Calculated properties

Q: What does HISS give for N on O's site near the interface of amorphous HfO2 on amorphous InGaZn4O7 (0.7 Å into the amorphous HfO2 from interface 2, at a site bonded to 3 Hf) (remark: one site in one model; includes a wider rearrangement of the stack; not converged with the cell's size; its depth differs with its charge; the same calculation in HSE06 missed its lab check)?
A: The effective U for charge state +2 is 0.31 eV.

Task: estimate the DFT-r2SCAN result for interstitial H near the interface of Hf0.5Zr0.5O2/SiO2 on Si(001) (0.6 Å into the amorphous SiO2 from interface 2, the first interface of SiO2 with Hf0.5Zr0.5O2, bonded to 1 O at charge +1, bonded to 1 Hf at charge -1) (remark: one site in one model; the H stays a proton, with its electrons on the stack's own atoms; its depth differs with its charge; the same calculation in HSE06 missed its lab check).
Answer: effective U for charge state 0 -1.64 eV

Q: What does DFT-r2SCAN give for the Al2O3/4H-SiC(0001) interface with one nearby Si atom replaced by C (1.0 Å into 4H-SiC from interface 1, the Si face (0001) against Al2O3, site bonded to 3 C + 1 O) (remark: one site in one model; includes a wider rearrangement of the stack; not converged with the cell's size; an unsure charge correction; the same calculation in HSE06 missed its lab check)?
A: The effective U for charge state -1 is -1.78 eV.

Q: What does TASK give for nitrogen vacancy (V_N) in the vicinity of the Si3N4/Si(001) interface (Δz = 0.5 Å into Si from interface 2, site with coordination 3 (all Si)) (remark: one site in one model; the carrier is trapped on other atoms nearby; its rebonding leaves an atom further out short of a bond; not converged with the cell's size; the same calculation in HSE06 missed its lab check)?
A: The effective U for charge state 0 is 0.46 eV.

Task: estimate the DFT-r2SCAN result for a Si vacancy near the interface of SiO2 on relaxed Si0.5Ge0.5(001) (4.9 Å into the Si0.5Ge0.5 from interface 2, at a site bonded to 2 Ge + 2 Si) (remark: one site in one model; a nearby site is lower; a lower state of another sort isn't counted; not converged with the cell's size; the same calculation in HSE06 missed its lab check).
Answer: effective U for charge state 0 0.64 eV

Q: What does TASK give for a Ge vacancy near the interface of Al2O3 on Ge(001) (7.6 Å into the Ge from interface 1, the upper (001) face of Ge against Al2O3, at a site bonded to 4 Ge) (remark: one site in one model; not converged with the cell's size; the same calculation in HSE06 missed its lab check)?
A: The effective U for charge state -1 is 0.19 eV.

Q: What does HISS give for a Ga vacancy near the interface of Al2O3 on As-terminated In0.5Ga0.5As(001) (2.4 Å into the In0.5Ga0.5As from interface 1, the upper As-terminated (001) face of In0.5Ga0.5As against Al2O3, at a site bonded to 4 As) (remark: one site in one model; includes a wider rearrangement of the stack; the carrier is trapped on other atoms nearby; not converged with the cell's size; the same calculation in HSE06 missed its lab check)?
A: The effective U for charge state -2 is -0.34 eV.

Q: What does TASK give for H_i near SiO2/4H-SiC on the polar (0001) and (0001̄) faces (model 3) (0.1 Å into the amorphous SiO2 from interface 2, the C face, (000-1), of 4H-SiC against SiO2, bonded to 1 C at charge +1, bonded to 1 Si at charge -1) (remark: one site in one model; its depth differs with its charge; the same calculation in HSE06 missed its lab check)?
A: The effective U for charge state 0 is -2.22 eV.

Task: estimate the DFT-r2SCAN result for In replacing P near the interface between pseudomorphic In0.5Ga0.5As and the InP(001) substrate (2.1-Å depth into InP relative to interface 1, bonded to 4 In atoms) (remark: one site in one model; the same calculation in HSE06 missed its lab check).
Answer: effective U for charge state +1 0.26 eV, effective U for charge state 0 0.29 eV and effective U for charge state -1 0.42 eV

Task: estimate the DFT-HSE06 result for an N vacancy near the interface of HfO2 on GaN(0001) (1.5 Å into the GaN from interface 1, the Ga face, (0001), of GaN against HfO2, at a site bonded to 4 Ga) (remark: one site in one model; not converged with the cell's size; this method missed its lab check).
Answer: effective U for charge state -1 1.19 eV and effective U for charge state -2 -0.08 eV

Task: estimate the HISS result for Ga vacancy near the pseudomorphic Al0.25Ga0.75N/GaN(0001) interface (Ga-polar (0001) GaN/Al0.25Ga0.75N interface 1, 1.6 Å into the Al0.25Ga0.75N, site with 4 N bonds) (remark: one site in one model; a broken-symmetry spin state; the same calculation in HSE06 missed its lab check).
Answer: effective U for charge state 0 0.24 eV

Q: What does HSE06 (relaxed in HSE06) give for interstitial molecular O2 in amorphous indium zinc oxide (In:Zn = 1:1) (averaged over sites neighbouring voids) (remark: a learned potential made the glass; not checked against measurements, and a related check on crystals missed)?
A: The effective U of the defect is 0.20 eV.

Q: What does TASK give for H interstitial near the interface between Al2O3 and In-terminated InP(001) (6.1 Å into the InP from interface 2, the lower cation-terminated (001) face of InP against Al2O3, bonded to 1 P at charge +1, bonded to 1 In at charge -1) (remark: one site in one model; its depth differs with its charge; the same calculation in HSE06 missed its lab check)?
A: The effective U for charge state 0 is -0.51 eV.

Task: estimate the DFT-r2SCAN result for V_N near the Si3N4/GaN interface on the polar faces of GaN (in GaN, 0.8 Å from interface 2 (GaN (000-1), N face, against Si3N4), 3 Ga + 1 Si neighbours) (remark: one site in one model; not converged with the cell's size; the same calculation in HSE06 missed its lab check).
Answer: effective U for charge state 0 -0.69 eV, effective U for charge state -1 1.13 eV and effective U for charge state -2 0.25 eV

Task: estimate the HISS result for Ga vacancy near the pseudomorphic Al0.5Ga0.5N/GaN(0001) interface (in GaN, 6.2 Å from interface 1 (GaN (0001), Ga face, against Al0.5Ga0.5N), 4 N neighbours) (remark: one site in one model; the defect moves or rebonds away from this site; the same calculation in HSE06 missed its lab check).
Answer: effective U for charge state +3 0.85 eV

Q: What does HISS give for V_N near the SiO2/GaN interface on the polar faces of GaN (in GaN, 3.2 Å from interface 2 (GaN (000-1), N face, against SiO2), 4 Ga neighbours) (remark: one site in one model; the same calculation in HSE06 missed its lab check)?
A: The effective U for charge state 0 is -0.13 eV.

Task: estimate the DFT-HSE06 result for interstitial O atom in the vicinity of the a-ZrO2/a-Al2O3 interface (5.3 Å from interface 1 in a-ZrO2, bonded to 3 Zr for q = +2 and to 3 Zr for q = -2) (remark: one site in one model; not converged with the cell's size; its depth differs with its charge; this method missed its lab check).
Answer: effective U for charge state -1 -1.19 eV

Q: What does DFT-HSE06 give for an O vacancy near the interface of amorphous SiO2 on β-Ga2O3(-201) (5.8 Å into the amorphous SiO2 from interface 2, at a site bonded to 2 Si) (remark: one site in one model; not converged with the cell's size; this method missed its lab check)?
A: The effective U for charge state +1 is -1.73 eV.

Task: estimate the DFT-HSE06 result for an O vacancy near the interface of GeO2 on Ge(110) (4.4 Å into the amorphous GeO2 from interface 1, at a site bonded to 2 Ge) (remark: one site in one model; this method missed its lab check).
Answer: effective U for charge state +1 -1.24 eV

Task: estimate the HISS result for O-site N near the a-HfO2/a-SiO2 interface (within a-HfO2, 1.3 Å beyond interface 1, first shell of 3 Hf) (remark: one site in one model; includes a wider rearrangement of the stack; not converged with the cell's size; an unsure charge correction; the same calculation in HSE06 missed its lab check).
Answer: effective U for charge state +2 1.34 eV

Task: estimate the HSE06+D3(BJ) result for interstitial H near the interface of amorphous HfO2 on monolayer WS2 (6.0 Å into the amorphous HfO2 from interface 1, bonded to 1 O at charge +1, bonded to 2 Hf at charge -1) (remark: one site in one model; not converged with the cell's size; its depth differs with its charge; this method missed its lab check).
Answer: effective U for charge state 0 -3.76 eV

Task: estimate the DFT-r2SCAN result for N on O's site in amorphous In-Ga-Zn oxide (In:Ga:Zn = 1:1:4) (at an O site originally bonded to Ga at 1.83 Å, Zn at 1.98 Å, In at 2.05 Å) (remark: a learned potential made the glass; not checked against measurements, and a related check on crystals missed; a single hole may be bound too weakly; one site in one model; includes a lasting rearrangement of the glass).
Answer: effective U of the defect -0.05 eV

Task: estimate the DFT-r2SCAN result for O-site N near the a-Al2O3/a-InGaZn4O7 interface (within a-Al2O3, 2.3 Å beyond interface 1, first shell of 4 Al) (remark: one site in one model; includes a wider rearrangement of the stack; not converged with the cell's size; the same calculation in HSE06 missed its lab check).
Answer: effective U for charge state +4 1.44 eV

Q: What does DFT-r2SCAN give for N on O's site near the interface of amorphous HfO2 on amorphous In3GaZn2O8 (0.5 Å into the amorphous HfO2 from interface 1, at a site bonded to 2 Hf + 1 In + 1 Zn) (remark: one site in one model; includes a wider rearrangement of the stack; the same calculation in HSE06 missed its lab check)?
A: The effective U for charge state 0 is -0.46 eV.

Task: estimate the TASK result for W on Si's site near the interface of SiO2 on Si(001) (model 3) (within a-SiO2, 1.4 Å beyond interface 2, first shell of 4 O) (remark: one site in one model; not converged with the cell's size; the same calculation in HSE06 missed its lab check).
Answer: effective U for charge state +1 0.82 eV

Task: estimate the TASK result for an As vacancy near the interface of pseudomorphic In0.5Ga0.5P on GaAs(001) (2.1 Å into the GaAs from interface 1, at a site bonded to 4 Ga) (remark: one site in one model; the defect moves or rebonds away from this site; includes a wider rearrangement of the stack; not converged with the cell's size; the same calculation in HSE06 missed its lab check).
Answer: effective U for charge state -2 -0.67 eV

Task: estimate the DFT-HSE06 result for substitutional Al on the Si site near the interface of SiO2 on the polar faces of Al0.25Ga0.75N (within amorphous SiO2, 5.9 Å from interface 1 (Al0.25Ga0.75N (0001), metal face, against SiO2), 4 O neighbours at the site) (remark: one site in one model; involves a charge at which the stack's own anions bond to each other; this method missed its lab check).
Answer: effective U for charge state 0 0.53 eV

Q: What does DFT-r2SCAN give for O-site N near the a-Al2O3/a-InGaZnO4 interface (within a-Al2O3, 2.6 Å beyond interface 2, first shell of 2 Al) (remark: one site in one model; its depth differs with its charge; the same calculation in HSE06 missed its lab check)?
A: The effective U for charge state 0 is 0.92 eV.

Q: What does HISS give for interstitial H near the SiO2/Si0.75Ge0.25(110) interface, with the Si0.75Ge0.25 strained to Si (host a-SiO2, depth from interface 1: 1.3 Å, bonded neighbors: 1 O at q = +1, 1 Si at q = -1) (remark: one site in one model; its rebonding leaves an atom further out short of a bond; the same calculation in HSE06 missed its lab check)?
A: The effective U for charge state 0 is -0.29 eV.

Task: estimate the HISS result for an O vacancy near the interface of monoclinic ZrO2(001) on amorphous SiO2 (2.6 Å into the monoclinic ZrO2 from interface 2, at a site bonded to 4 Zr) (remark: one site in one model; the same calculation in HSE06 missed its lab check).
Answer: effective U for charge state +1 0.21 eV

Task: estimate the TASK result for nitrogen vacancy (V_N) in the vicinity of the Si2N2O/Si(001) interface (within a-Si2N2O, 1.4 Å beyond interface 1, first shell of 3 Si) (remark: one site in one model; includes a wider rearrangement of the stack; the same calculation in HSE06 missed its lab check).
Answer: effective U for charge state 0 -0.84 eV

Task: estimate the DFT-HSE06 result for a Ge vacancy near the interface of pseudomorphic Si on Si0.75Ge0.25(001) (2.1 Å into the Si0.75Ge0.25 from interface 1, at a site bonded to 4 Si) (remark: one site in one model; a nearby site is lower; a lower state of another sort isn't counted; this method missed its lab check).
Answer: effective U for charge state +1 0.19 eV, effective U for charge state 0 0.44 eV and effective U for charge state -1 0.16 eV